Calculated properties

HSE06-D3(BJ)//r²SCAN+rVV10 with a ωB97M-V cluster correction run on a-SiO2 with Si-CH3 species at an areal density of 4.1 nm⁻², etch step (*O)2Si(CH3)2 + HF(g) → (*O)2SiF(CH3) + CH4(g) (HF replacing CH3), Si site with initial bond lengths Si-O 1.64, 1.65 Å and Si-C 1.84, 1.85 Å, breaking the 1.84 Å bond, 1.45 nm² cell (remark: r2SCAN+rVV10 missed its lab check on barriers; may include the release of crowding strain; one patch of a glass that a learned potential made; one site of one small amorphous model) finished: activation energy from the adsorbed state = 1.93 eV, ΔETS vs. isolated reactants = 1.56 eV, E(TS) − E(adsorbed products) = 3.90 eV
r²SCAN+rVV10 run on Rh(111) clean surface, reaction MoCl5 → MoCl4* + Cl* (dissociative adsorption), 0.99 nm² simulation cell (remark: this method missed its lab check on barriers; r2SCAN+rVV10's magnetism here may be an artefact) finished: activation energy from the adsorbed state = 0.16 eV, energy of the transition state above the separated reactants = -4.93 eV, reverse barrier = 0.34 eV
r²SCAN+rVV10 run on otherwise H-terminated Si(001)-(2×1), reaction Si2H5* + H* → SiH2* + SiH4(g) (elimination from an adsorbed fragment; the group's SiH3 leaves with the other site's H) at neighbouring atoms of two dimers in one row (Ge-Si2H5 and Ge-H), 2.36 nm² simulation cell (remark: not checked against measurements) finished: forward activation energy = 2.30 eV, reverse activation barrier measured from the adsorbed final state = 1.47 eV
r²SCAN+rVV10 run on amorphous Al2O3 surface with an OH density of 7.2 nm⁻², reaction C5H9O2* + H* → tBuCOOH at a full inhibitor layer of pivalic acid (bound by tBuCOOH + OH* → C5H9O2* + H2O; 3.6 per nm²), 1.11 nm² periodic slab model (remark: this method missed its lab check on layers' densities and losses; one patch of a glass that a learned potential made; the slab has a lower form) finished: barrier height = 0.98 eV, energy change of reaction, with the products still adsorbed = 0.55 eV, reaction energy including product desorption = 1.66 eV, desorption energy of the gaseous by-product = 1.12 eV